Simulation summary

r2SCAN+DMFT at 600 K with a fixed double counting, paramagnetic, with an assumed rate for phonons gives Cr6HoGe4C (space group R-3m, no. 166) (double counting: fixed, bands: r2scan, kelvin: 600) a dc resistivity ρ at T = 600 K (DMFT) of 128 μΩ cm.
r2SCAN+DMFT at 600 K with a fixed double counting, paramagnetic, with an assumed rate for phonons gives kagome SnFe (space group P6/mmm, no. 191) (double counting: fixed, bands: r2scan, kelvin: 600) a dc resistivity ρ at T = 600 K (DMFT) of 159 μΩ cm.
r2SCAN+DMFT at 600 K with a fixed double counting, paramagnetic, with an assumed rate for phonons gives CuMnAs (space group Pnma, no. 62) (double counting: fixed, bands: r2scan, kelvin: 600) a dc resistivity ρ at T = 600 K (DMFT) of 434 μΩ cm and a thermopower S (DMFT, PM phase, 600 K) of -14 uV/K.
r2SCAN+DMFT at 600 K with a fixed double counting, paramagnetic, with an assumed rate for phonons predicts that Co24Ta5 (space group I-43m, no. 217) (double counting: fixed, bands: r2scan, kelvin: 600) has a dc resistivity ρ at T = 600 K (DMFT) of 95 μΩ cm.
r2SCAN+DMFT at 600 K with a fixed double counting, paramagnetic, with an assumed rate for phonons gives GaMnLu (space group Pnma, no. 62) (double counting: fixed, bands: r2scan, kelvin: 600) a dc resistivity ρ at T = 600 K (DMFT) of 231 μΩ cm and a thermopower S (DMFT, PM phase, 600 K) of -4 uV/K.
r2SCAN+DMFT at 600 K with a fixed double counting, paramagnetic, with an assumed rate for phonons predicts that Mn5Fe2H13 (space group R3) (double counting: fixed, bands: r2scan, kelvin: 600) has a dc resistivity ρ at T = 600 K (DMFT) of 840 μΩ cm and a thermopower S (DMFT, PM phase, 600 K) of -109 uV/K.